wurtzite AlN in P63mc, Hf on Al's site next to a vacancy of N, charge -2 by r2SCAN meta-GGA (remark: the vacancy's electrons may be shared out unevenly) -> Q_Al (Bader, single atom at r = 2.1 Å from the defect centre) 1.48 e, average net Bader charge of 2 aluminum atoms at a distance of 2.2 Å from the defect centre 1.48 e, average net Bader charge of 3 nitrogen atoms at a distance of 2.6 Å from the defect centre -2.27 e, Q_Al (Bader, single atom at r = 2.8 Å from the defect centre) 2.38 e, Q_N (Bader, single atom at r = 2.9 Å from the defect centre) -2.42 e, average net Bader charge of 3 aluminum atoms at a distance of 3.3 Å from the defect centre 2.39 e
clean Al(111) surface, surface Al atom (bonded to 9 Al, and to Cl of the adsorbate; 0.2 Å above the adsorbate-free surface's top heavy atom) beside the adsorbed product of the step AlCl3 → AlCl2* + Cl*, at a coverage of 0.91/nm² by r2SCAN on r2SCAN+rVV10 geometries (remark: the product may have lower forms) -> Al Bader charge (ground state) 0.44 e, Bader charge of Al with the core hole (hole charge included) -0.79 e
α-aluminum oxide in No. 167, Hf on the Al site next to Zr on the Al site (HfAl–ZrAl), charge state -2 by r2SCAN meta-GGA -> Q_Al (Bader, single atom at r = 3.0 Å from the defect centre) 2.50 e, average net Bader charge of 2 oxygen atoms at a distance of 3.1 Å from the defect centre -1.63 e, average net Bader charge of 2 oxygen atoms at a distance of 3.3 Å from the defect centre -1.63 e, Q_Al (Bader, single atom at r = 3.7 Å from the defect centre) 2.50 e, Q_O (Bader, single atom at r = 4.7 Å from the defect centre) -1.66 e
hydroxyl-covered monoclinic HfO₂(1̄11) with OH densities of 2.3 nm⁻² (terminal) and 2.3 nm⁻² (bridging), Al atom (bonded to C and 2 Cl, and to 2 O of the surface) of intact adsorbed AlMeCl2, at a coverage of 0.76/nm² by r2SCAN on r2SCAN+rVV10 geometries (remark: a bond of the surface opens) -> Al Bader charge (ground state) 2.41 e, Bader charge of Al with the core hole (hole charge included) 2.58 e, ΔN_Bader of the adsorbate (core-hole state minus ground state, overestimates charge transfer) 0.30
an extra Al atom in amorphous Ge2As3Se5, charge +1, mean over cells by r2SCAN meta-GGA (remark: a learned potential made the glass; a saddle is unconfirmed) -> Bader charge of Al at the migration saddle point 2.17 e, N↑ − N↓ at the saddle point of migration 0.0 μ_B, nearest-neighbour distance of Al at the migration saddle point 2.37 Å, saddle-point strain energy of the amorphous network during migration 3.87 eV
α-cristobalite SiO2(101) with 2.4 OSiMe3 and 2.4 OH per nm², Al atom (bonded to H and 2 C, and to O of the surface) of intact adsorbed AlHMe2, coverage 0.61 per nm² by r2SCAN on r2SCAN+rVV10 geometries (remark: one of several forms of this termination) -> Al Bader charge (ground state) 2.27 e, Bader charge of Al with the core hole (hole charge included) 2.33 e, ΔN_Bader of the adsorbate (core-hole state minus ground state, overestimates charge transfer) 0.17
zincblende aluminum arsenide, C on the As site next to Te on the As site (CAs–TeAs), charge state 0 by r2SCAN meta-GGA -> Q_Al (Bader, single atom at r = 1.4 Å from the defect centre) 2.04 e, average net Bader charge of 2 aluminum atoms at a distance of 2.8 Å from the defect centre 2.06 e, average net Bader charge of 2 aluminum atoms at a distance of 3.4 Å from the defect centre 1.97 e, Q_Al (Bader, single atom at r = 3.8 Å from the defect centre) 2.06 e, average net Bader charge of 2 arsenic atoms at a distance of 4.4 Å from the defect centre -1.98 e, Q_Al (Bader, single atom at r = 4.5 Å from the defect centre) 1.97 e
RuAl in Pm-3m, cleavage through a sheet of Al on Ru sites in the (110) plane, 1.99 Al per nm² or 1 per 4 primitive cells of the plane, neutral cell, cut between atomic planes 2.11 Å apart, with Ru and Al outermost on both sides, with Al in the crystal before cleaving by r2SCAN meta-GGA (remark: r2SCAN probably overstates the clean faces' magnetism) -> partial charge on aluminum from Bader analysis 0.88 e, closest Al–Al separation 2.735 Å, length increase ΔL perpendicular to the sheet 0.04 Å